1. cubic Ba<sub>2</sub>CaWO<sub>6</sub>: r²SCAN electron band mass 0.88 m_0
2. MgZrGa<sub>2</sub> (No. 123): r²SCAN ρ 5.93 g/cm^3, atomization energy per atom 3.75 eV atom⁻¹, N(E<sub>F</sub>) 0.274 per eV per atom
3. Dy2Tl5In (I4/mmm): PBEsol, quasi-harmonic to first order mean linear thermal expansivity at 300 K calculated with the PBEsol functional 20.1 10⁻⁶/K, PBEsol Grüneisen parameter γ at 300 K 2.11, PBEsol thermal pressure coefficient at 300 K 3.48 MPa/K
4. ScNi<sub>2</sub>Si<sub>2</sub> (No. 139): r²SCAN current spin polarization (I<sub>maj</sub> − I<sub>min</sub>)/(I<sub>maj</sub> + I<sub>min</sub>) 0.0 %, lowest intraband plasma frequency over all polarization directions 4.42 eV, maximum directional plasma frequency ω<sub>p</sub>,max 6.16 eV, ρ<sub>0λ</sub> 9.2 10⁻¹⁶ Ω m², best-axis resistivity scaling figure of merit ρ<sub>0</sub> × λ 6.6 10⁻¹⁶ Ω m², resistivity–mean free path product along the least favorable axis 11.4 10⁻¹⁶ Ω m²
5. K<sub>4</sub>S<sub>3</sub>Cl<sub>2</sub> (No. 36): DD-r2SCANH excess of the smallest direct bandgap over the fundamental bandgap at the DD-r2SCANH level 0.05 eV
6. RaGe<sub>2</sub>Br<sub>6</sub> (No. 146): r2SCAN+rVV10 ρ 4.34 g/cm^3, atomization energy per atom 3.21 eV atom⁻¹
7. Ca2VN3 (C2/c): HSE calculated energy band gap 2.75 eV
8. Li<sub>6</sub>SiAs (No. 123): GGA-PBEsol intrinsic resistivity at 300 K 19.9 μΩ·cm
9. Mg3WO6 (R3): r²SCAN enthalpy of formation -2.76 eV atom⁻¹
10. LiNi<sub>2</sub>FeO<sub>4</sub> (No. 65): r2SCAN+U ρ 5.56 g/cm^3, formation energy ΔE<sub>cp</sub> relative to the most competing phases 12 meV atom⁻¹
11. NH<sub>4</sub>In<sub>2</sub>I<sub>3</sub> (No. 38): r²SCAN ε<sub>∞</sub> (r2SCAN) 5.64
12. AgBCl<sub>4</sub> (No. 82): GGA-PBEsol enthalpy of formation -0.82 eV atom⁻¹
13. Li8AlN (P3m1): r²SCAN N(E<sub>F</sub>) 0.37 per eV per atom
14. BaAcIn6 (Fm-3m): GGA-PBE magnetic moment 0.00 μ_B/atom
15. B2TeO6 (P21/c): HSE calculated direct band gap 5.52 eV
16. LuMgPd (P-62m): r²SCAN average C<sub>abs</sub>/V of a small sphere in water (λ = 700–1350 nm) 4.5 μm² per μm³, average C<sub>abs</sub>/V of a small sphere in water (λ = 400–700 nm) 28.8 μm² per μm³